Simulation summary

[r2SCAN] Ba₈O₄₈Ta₁₄TcW [C2, monoclinic]: energy above the convex hull of competing phases = 30 meV per atom
[r2SCAN+rVV10] Al₂Hg₃Li₂Mg₂S₉ [P1, triclinic]: energy above the convex hull of competing phases = 46 meV per atom
[r2SCAN] HgPt₄Te₃ [Cm, monoclinic]: energy above the convex hull of competing phases = 62 meV per atom, Fermi-level density of states = 0.40 per eV per atom
[r2SCAN+rVV10] Mg₂₅Se₂₇Sn [I4mm, tetragonal]: energy above the convex hull of competing phases = 20 meV per atom
[r2SCAN] AlAu₂SiTh [P4/nmm, tetragonal] (remark: with spin-orbit coupling): energy above the convex hull of competing phases = 48 meV per atom
[r2SCAN] AsBC₃₉GeSi₃₈ [P1, triclinic]: energy above the convex hull of competing phases = 41 meV per atom
[r2SCAN] BIr₃Y [Pm3̄m, cubic] (remark: with spin-orbit coupling): energy above the convex hull of competing phases = 70 meV per atom
[r2SCAN+rVV10] Ta9S [P4/mmm] (remark: with spin-orbit coupling): energy above the convex hull of competing phases = 43 meV per atom
[r2SCAN+rVV10] Bi₅Br₄I₄O₈Y₃ [Cmm2, orthorhombic] (remark: with spin-orbit coupling): energy above the convex hull of competing phases = 44 meV per atom
[r2SCAN] Sc4W4C7 [R3m] (remark: with spin-orbit coupling): energy above the convex hull of competing phases = 31 meV per atom
[r2SCAN] OsPt₇Ru₈Sc₁₅V [Cm, monoclinic]: energy above the convex hull of competing phases = 46 meV per atom
[r2SCAN] FMo₃O₃₅Sc₁₇Tc [P1, triclinic]: energy above the convex hull of competing phases = 36 meV per atom, cohesion energy = 6.76 eV/atom
[HSE06+D3] BiN₇₁W₄ [P1, triclinic]: energy above the convex hull of competing phases = 777 meV per atom
[r2SCAN+rVV10] Br₂Cs₂HfI₄ [C2/m, monoclinic]: energy above the convex hull of competing phases = 5 meV per atom
[r2SCAN+rVV10] GaIn₃Nb₄Pt₄ [P4̄3m, cubic]: energy above the convex hull of competing phases = 44 meV per atom
[r2SCANh] B₁₆Cu₁₅HSSe₃₁ [P1, triclinic]: energy above the convex hull of competing phases = 18 meV per atom